DFT results

crystal, system, functional, shortest bond from adsorbate N to surface Cu [Å]
2-dimethylaminoethanol adsorbed on bare Cu(111), "coverage 1.14 per nm², intact", rev-vdW-DF2, 2.27